Computed values

Within r²SCAN, Ca2V2O7 (C2/m) (at 300 K) is found to have a frequency below which heat is carried in 100 nm grains (50%) of 83 cm-1 and a frequency below which heat is carried in 100 nm grains (90%) of 263 cm-1.

CaTi2O5 (Pmmn) was studied in r²SCAN, where its electron Frohlich coupling equals 2.80, its electron polaron binding equals 225 meV, its electron polaron mass equals 2.8 m_e and its mean longitudinal polar phonon equals 79 meV.